{"compound": "amorphous ternary oxide containing indium and gallium in a mole ratio of 2 to 1", "system": "In atom (neighbours O at 2.03, 2.04, 2.11, 2.16 and 2.19 Å; nearest metal In at 3.13 Å), pristine, quenched model 4", "method": "DFT (r2SCAN)", "remark": "not checked against measurements; a learned potential made the glass", "initial-state In 1s binding-energy shift (relative to its element's mean in the defect-free film) [eV]": -0.43}
{"compound": "the reaction Ni(CH2CHCH2)Cp(g) + 8 HCOOH(g) → Ni(s) + 16 CO(g) + 13 H2(g)", "method": "ωB97M-V with measured sublimation enthalpies", "remark": "this method missed its lab check", "reaction enthalpy at 298 K [eV]": 10.76}
{"compound": "surface-hydroxylated (0001) α-Al2O3 (areal density of bridging OH = 15.3 nm⁻²)", "system": "surface O atom (bonded to 2 Al, and to Al of the adsorbate; level with the adsorbate-free surface's top heavy atom; one of 2 alike) beside the adsorbed product of the step O-H* + O-AlBr2* → (O)2AlBr* + HBr (earlier: AlBr3 monomer binds at O-H and loses Br as HBr), surface coverage 0.73 nm⁻²", "method": "r²SCAN on r²SCAN+rVV10 geometries", "remark": "the product may have lower forms", "Bader charge of O (ground state) [e]": -1.65, "Bader charge of O (with the core hole, counting its charge) [e]": -0.93}
{"compound": "the reaction Ir(EtCp)(chd)* → Ir(cyclo[C(CHCH3)CHCHCHCH])(chd)* + H* on Ir(111) precovered with 5.6 NH per nm²", "system": "1.61 nm² cell, chd: 1,3-cyclohexadiene", "method": "rev-vdW-DF2", "remark": "this method missed its lab check on clean surfaces' barriers; the barrier may be too high, as the path starts above the reactants' lowest state; counts from the reactant's rearranged layer; the top may be too high, as its layer is in a higher form than the reactant's; the search may have missed a lower arrangement of the layer; it binds differently on the clean surface", "energy of the transition state less that on the clean surface, both relative to the gas [eV]": 1.28}
{"compound": "elemental silicon", "system": "Rh_{i}, charge +1, spin 1, about Td symmetry, nucleus: Rh with 10 Si at 2.45 to 2.75 Å, part of the defect and with the most spin", "method": "PBEsol on HSE06 geometries", "remark": "transition-metal guests' couplings missed their lab check; not a gapped ground state in this method; the orbital term is left out, and may be large", "isotropic ¹⁰³Rh hyperfine coupling a [MHz]": 8.61, "axial ¹⁰³Rh hyperfine coupling b (A∥ = a + 2b) [MHz]": 0.00}
{"compound": "a single Ti adatom on Cu(111) under 3% of biaxial compression", "method": "RPBE", "remark": "not checked against measurements", "hopping diffusion barrier in the easiest direction [eV]": 0.010}
{"compound": "F_Al in NiAl(100) (Al-terminated, top-plane site)", "method": "r²SCAN+rVV10 on rescaled rev-vdW-DF2 geometries", "remark": "the same calculation in rev-vdW-DF2 missed its lab check on pure metals; metastable, as the impurity lies over 1 eV lower away from the site", "segregation energy (from the like site 5.7 Å deep, negative if this site is favored) [eV]": -2.03}
{"compound": "amorphous SiO2 after drying, with 1.4 free OH/nm² and exposed, strained Si centers", "system": "C atom (bonded to 3 H and C; 3.8 Å above the adsorbate-free surface's top heavy atom; one of 2 alike) of intact adsorbed SiH2(NEt2)2, surface coverage 0.69 nm⁻²", "method": "r²SCAN ΔSCF on r²SCAN+rVV10 geometries", "remark": "not checked against measurements; one small patch, and a learned potential made the glass; the surface is metastable, as it has a lower form; at best metastable, as a reacted form is lower", "core-level C 1s binding-energy shift (relative to C bonded to 3 H and C in gaseous SiH2(NEt2)2) [eV]": 1.06, "initial-state part of the C 1s shift (relative to C bonded to 3 H and C in gaseous SiH2(NEt2)2) [eV]": 1.51, "final-state (screening) part of the C 1s shift (relative to C bonded to 3 H and C in gaseous SiH2(NEt2)2) [eV]": -0.45}